First-principles data

- Ni6Fe5Ge, (001)-oriented slab, thickness ≈ 10 Å, indices referred to the ordered cell, Mn substituted for the outermost Fe: HSE06 magnetization M 1.75 μB/atom
- Cr2AgS4 in C2/m, (001) surface, 5.3 Å film: r2SCAN WF 5.49 eV
- tetragonal Al2InIr3 in P4/mmm, (1 1 0) surface plane, thickness t = 4.2 Å: PBEsol calculated energy band gap 0.00 eV
- tetragonal Ti5CN4 in I4/mmm: PET-MAD-S 1.6 (machine-learned potential) volume 9.7 Å^3/atom
- Pu2Ni2In in P4/mbm: r2SCAN (remark: not the ground state) DOS within ~0.2 eV of EF 3.050 states/eV per atom, spin polarization near EF 82.66 %, highest spin magnetic moment among all atomic sites 5.262 Bohr magnetons
- MnCoPtGa, (110) film, about 8 Å thick, with Ir for the outermost Co: PBEsol+DMFT largest lasting magnetic moment of any d shell in the paramagnetic regime 3.921 Bohr magnetons, largest instantaneous d-shell magnetic moment 4.024 Bohr magnetons
- CrIrAl2 in Fm-3m, (110) surface, 8.5 Å film: LDA WF 4.94 eV
- rhombohedral GaInNAs in R3m, (11-20) surface plane, thickness t = 3.7 Å: LDA (remark: doubtful: it includes the strain energy of another functional's geometry) surface formation energy 0.39 J m-2
- rhombohedral AlGa4P2Sb3 in R3m, substitutional zinc impurity at the gallium site (Zn_{Ga}) (site 3 of 4), site fraction 1/16: rMS-RPBEl (remark: doubtful: it includes the strain energy of another functional's geometry) ΔE_sub 0.19 eV
- monoclinic RuZrSi in Cc, neutral ruthenium antisite on the silicon site (Ru_{Si}) (next to 6 Ru and 3 Zr), relative to the pure elements, supercell of 36 atoms: r2SCAN ΔEf 2.21 eV
- tetragonal WTi4Ge3 in I4/mcm, (1 0 1) surface plane, thickness t = 11.3 Å: r²SCAN+SOC (remark: doubtful: it includes the strain energy of another functional's geometry) surface formation energy 2.00 J m-2
- orthorhombic SnCu2MgSe4 in Pmn21, (1 1 0) surface plane, thickness t = 10.6 Å: optB88-vdW E_vac − E_CBM 4.21 eV
- orthorhombic InGdO3 in Pnma, (0 0 1) surface plane, thickness t = 8.3 Å: PBEsol+SOC highest spin magnetic moment among all atomic sites 6.742 Bohr magnetons, maximum absolute site-resolved orbital moment m_orb 0.019 Bohr magnetons
- Ge in P43212, (100) surface, 8.9 Å film, hydrogen-capped: rMS-RPBEl (remark: doubtful: it includes the strain energy of another functional's geometry) E_surf with the bulk solid and H2 molecules as reference states 0.405 J m-2
- tetragonal GaZn7La2 in P-4m2, neutral zinc-site vacancy (V_{Zn}) (site 4 of 5), relative to the pure elements, supercell of 30 atoms: HSE06 (remark: doubtful: it includes the strain energy of another functional's geometry) ΔEf 1.26 eV
- tetragonal SnZn4Au3Sr2 in P-4m2, neutral zinc-site vacancy (V_{Zn}) (site 2 of 3), relative to the pure elements, supercell of 30 atoms: rev-vdW-DF2 (remark: doubtful: it includes the strain energy of another functional's geometry) ΔEf 0.87 eV
- monoclinic La4Br5Cl in C2/m, (0 1 0) surface plane, thickness t = 4.0 Å: TM E_vac − E_CBM 2.29 eV
- orthorhombic Zn4HgCdMg2Te8 in Amm2: SG4 E_f -0.40 eV atom⁻¹
- Sr4SbAs in P4/mmm, Ba substituting for Sr, 1 in 16: r2SCAN ΔE_sub 0.00 eV
- tetragonal Sn2GaZr5 in I4/mcm: r2SCAN DOS within ~0.4 eV of EF 0.884 states/eV per atom
- VCr5 in Cmmm, (010) surface, 12.0 Å film: MACE-MPA-0 (machine-learned potential) surface formation energy 3.19 J m-2
- tetragonal Zn2Ca3Sr in P4mm, substitutional gold impurity at the zinc site (Au_{Zn}) (next to 4 Ca and 4 Sr), site fraction 1/8: HSE06 DOS within ~0.4 eV of EF 0.696 states/eV per atom
- rhombohedral Ir2RuY4 in R-3m, neutral hydrogen interstitial (H_{i}), relative to the pure elements, supercell of 28 atoms: r²SCAN+D3(BJ) ΔEf -0.76 eV
- Pd8Al, (001) film, about 8 Å thick, with Si for the outermost Al: PBEsol average nearest-neighbour interatomic distance 2.552 angstrom, height difference Δz between the highest and lowest atoms 5.849 angstrom, dNN between a substituted site and the rest of the film 2.441 angstrom